{"compound": "amorphous HfSiO4–Ir interface", "method": "r2SCAN with HSE06 band edges", "remark": "a learned potential made the glass; doubtful", "EF − Ev at the interface [eV]": 3.61}
{"compound": "P63/mmc Ti2AlN (0001)/Pca21 HfO2 (100) junction", "method": "r2SCAN+rVV10", "shortest distance across the interface [angstrom]": 2.00, "interfacial dipole [eV]": 0.919}
{"compound": "amorphous ZrO2–Mg interface", "method": "DFT-r2SCAN", "remark": "a learned potential made the glass", "metal work function after separation from the dielectric [eV]": 3.64}
{"compound": "P-4m2 AlInP2 (100) [zincblende (110)]/I41/amd Mg2NF (001) junction", "method": "r2SCAN+rVV10", "work of separation per unit area [J/m²]": 0.731, "shortest distance across the interface [angstrom]": 1.92, "interfacial dipole [eV]": 2.28}
{"compound": "P3121 AlPO4 (10-10)/R-3c Fe2O3 (01-12) interface, fit 2", "method": "r2SCAN+rVV10 with HSE06 band edges", "valence band offset Ev(AlPO4) − Ev(Fe2O3) [eV]": -3.35, "conduction band offset Ec(AlPO4) − Ec(Fe2O3) [eV]": 1.05}
{"compound": "MgZr3N", "space_group": "Pm-3m", "system": "(111) surface", "method": "r2SCAN+rVV10", "specific surface energy [J/m²]": 2.10}
{"compound": "Fm-3m Au (111)/F-43m AlSb (111)A junction, fit 2", "method": "r2SCAN+rVV10", "remark": "this method failed a lab check: work of separation", "work of separation per unit area [J/m²]": 1.37}
{"compound": "P4/mmm MnIr(112) on R-3c LaAlO3(11-20)", "method": "r2SCAN+rVV10", "shortest distance across the interface [angstrom]": 1.83, "interfacial dipole [eV]": 0.0465}